a-AlBSiON (19.4 at.% Al, 12.6 at.% B, 10.1 at.% Si, 37 at.% O and 20.8 at.% N) by r²SCAN (remark: a learned potential made the glass) => ε(0) 6.638
a-In-Mg-O (cation ratio In:Mg = 90:10) by r²SCAN+rVV10 (remark: a learned potential made the glass) => harmonic cV at 500 K 0.433 J g⁻¹ K⁻¹, harmonic cV at 600 K 0.444 J g⁻¹ K⁻¹
amorphous silicon magnesium oxide (Si0.65Mg0.35O1.65) by r²SCAN+rVV10 (remark: a learned potential made the glass) => clamped-ion relative permittivity 2.43, static permittivity εs 5.96
a-SiO2, Gd-for-Si substitution by HSE06 (remark: this method missed its lab check; a learned potential made the glass; HSE06 spreads holes too much in silica) => standard deviation of the site distribution of vertical levels for the 0 to -1 transition, referenced to the valence band top 0.56 eV, standard deviation of the site distribution of vertical levels for the -1 to 0 transition, referenced to the valence band top 0.14 eV
a-Si-Mg-O (cation ratio Si:Mg = 80:20) by r²SCAN (remark: a learned potential made the glass) => ΔEf -2.902 eV per atom
amorphous Fe-Mn-Ta-Mo alloy (17 at.% Mn, 16 at.% Ta and 8 at.% Mo, balance Fe) by r²SCAN (remark: a learned potential made the glass; some cells are partly ordered) => harmonic cV at 100 K 0.183 J g⁻¹ K⁻¹, harmonic cV at 150 K 0.240 J g⁻¹ K⁻¹, harmonic cV at 200 K 0.268 J g⁻¹ K⁻¹, harmonic cV at 250 K 0.283 J g⁻¹ K⁻¹, harmonic cV at room temperature 0.292 J g⁻¹ K⁻¹, harmonic cV at 400 K 0.301 J g⁻¹ K⁻¹
amorphous Co-P-B alloy (20 at.% P and 9 at.% B, balance Co) by r²SCAN (remark: a learned potential made the glass) => density 7.82 g/cc
amorphous zirconium hafnium lanthanum oxide (Zr0.36Hf0.35La0.29O1.855) by r²SCAN+rVV10 (remark: a learned potential made the glass) => density 6.91 g/cc
a-HfScON (33.5 at.% Hf, 5.9 at.% Sc, 30.3 at.% O and 30.3 at.% N) by r²SCAN+rVV10 (remark: a learned potential made the glass) => k_min(300 K) in the Cahill-Pohl model 0.92 W/m·K, high-temperature amorphous limit of thermal conductivity (Cahill–Pohl) 1.0 W/m·K, longitudinal elastic wave speed 4.98 km s⁻¹, shear sound velocity 2.56 km s⁻¹
amorphous Sb47Se33Te20 by r²SCAN+rVV10 (remark: a learned potential made the glass) => density 5.614 g/cc, Young modulus 21.780 GPa, mean coordination number 2.607, average bond length d_avg 2.766 Å, energy of formation -0.092 eV per atom
amorphous lanthanum hafnium zirconium scandium oxide (La0.49Hf0.23Zr0.16Sc0.12O1.695) by r²SCAN+rVV10 (remark: a learned potential made the glass; this method failed its lab check; its conductivities tend to be low) => AF thermal conductivity at room temperature 0.764 W/m·K, thermal diffusivity κ/(ρc) at room temperature 0.336 mm²/s
a-B-N (33 at.% N, balance B, 2.157 g/cc) by r²SCAN+rVV10 (remark: a learned potential made the glass) => Young modulus 234.799 GPa, mean coordination number 3.892, average bond length d_avg 1.620 Å, energy of formation -0.483 eV per atom, pressure (−Tr(σ)/3) -3.000 GPa